{"compound": "CH3CH2OH adsorbed on the Mo(110) surface with 2.3 preadsorbed acetylacetonate ligands per nm²", "system": "1.75 nm² cell, acac: acetylacetonate", "method": "RPBE//rev-vdW-DF2", "remark": "the same calculation in rev-vdW-DF2 missed its lab check on clean surfaces; the layer has a lower arrangement that the search missed", "adsorption energy (negative if bound) [eV]": 0.18}
{"compound": "AlMe2(OiPr) adsorbed on bare monoclinic HfO2(001)", "system": "intact molecule, surface coverage 0.95 nm^-2", "method": "HSE06-D3//r2SCAN+rVV10", "remark": "not checked against measurements; counts from the monomer, though the vapour can be largely dimers; the surface is metastable, as it has a lower form; at best metastable, as a reacted form is lower in r2SCAN+rVV10; a bond of the surface opens", "adsorption energy (negative if bound) [eV]": -4.36}
{"compound": "adsorption of CHF3 on fluorinated anatase TiO2(101) bearing 5.2 terminal and 5.2 bridging F per nm²", "system": "intact molecule, surface coverage 0.86 nm^-2", "method": "HSE06-D3//r2SCAN+rVV10", "remark": "not checked against measurements", "adsorption energy (negative if bound) [eV]": -0.20}
{"compound": "CH3 adsorbed on Al-terminated RuAl(100) precovered with 2.5 Me-amd per nm²", "system": "1.61 nm² cell, Me-amd: N,N'-dimethylacetamidinate", "method": "r2SCAN+rVV10//rev-vdW-DF2", "remark": "the same calculation in rev-vdW-DF2 missed its lab check on clean surfaces", "adsorption energy (negative if bound) [eV]": -2.20}
{"compound": "SiH3CH3 adsorbed on Si-terminated tetragonal MoSi2(112) precovered with 2.4 (CH3)3CN per nm²", "system": "A = 1.65 nm²", "method": "RPBE//rev-vdW-DF2", "remark": "the same calculation in rev-vdW-DF2 missed its lab check on clean surfaces", "adsorption energy (negative if bound) [eV]": 0.20}
{"compound": "HCHO adsorbed on Ru(0001) precovered with trimethylenemethane at 2.9 per nm²", "system": "1.02 nm² cell, tmm: trimethylenemethane", "method": "rev-vdW-DF2", "remark": "this method missed its lab check on clean surfaces", "adsorption energy (negative if bound) [eV]": -1.09, "change in adsorption energy from the clean surface (positive if weaker) [eV]": 0.31}
{"compound": "Al(N(CH3)2)2(CH3O) adsorbed on Al-terminated D023-ZrAl3(110)", "method": "RPBE//rev-vdW-DF2", "remark": "the same calculation in rev-vdW-DF2 missed its lab check", "adsorption energy (negative if bound) [eV]": -1.77, "formation energy (against Al(s), CH4(g), NH3(g), H2O(g) and H2(g)) [eV]": 3.20}
{"compound": "MgCp2 adsorbed on hydroxylated hexagonal La2O3(0001), with 10.0 OH per nm²", "system": "coverage 0.83 per nm², intact", "method": "RPBE-D3//r2SCAN+rVV10", "remark": "not checked against measurements; partly dissociated, with a bond stretched by over 18%; one of several forms of this termination; the surface is metastable, as it has a lower form; a bond of the surface opens", "adsorption energy (negative if bound) [eV]": -1.69}
{"compound": "Al(CH3)3 adsorbed on Al/Ir-terminated IrAl(110) precovered with 2.9 PF3 per nm²", "system": "1.02 nm² cell", "method": "r2SCAN+rVV10//rev-vdW-DF2", "remark": "the same calculation in rev-vdW-DF2 missed its lab check on clean surfaces; a bond is so stretched that an adsorbate may be little more than its pieces; an adsorbed state may be short-lived", "adsorption energy (negative if bound) [eV]": -1.75, "change in adsorption energy from the clean surface (positive if weaker) [eV]": 0.32}
{"compound": "O3 adsorbed on hydroxylated monoclinic ZrO2(001), with 7.5 bridging OH per nm²", "system": "coverage 0.93 per nm², intact", "method": "HSE06-D3//r2SCAN+rVV10", "remark": "not checked against measurements", "adsorption energy (negative if bound) [eV]": -0.30}
{"compound": "HI adsorbed on the I-precovered (6.4 nm⁻²), Si-terminated (112) surface of tetragonal WSi2", "system": "A = 1.24 nm²", "method": "optB88-vdW//rev-vdW-DF2", "remark": "the same calculation in rev-vdW-DF2 missed its lab check on clean surfaces; the surface itself rearranges", "adsorption energy (negative if bound) [eV]": -0.34}
{"compound": "Ir(EtCp)(CO)2 adsorbed on Ir(111) precovered with 5.6 CO per nm²", "system": "A = 1.61 nm²", "method": "optB88-vdW//rev-vdW-DF2", "remark": "the same calculation in rev-vdW-DF2 missed its lab check on clean surfaces", "adsorption energy (negative if bound) [eV]": -2.71}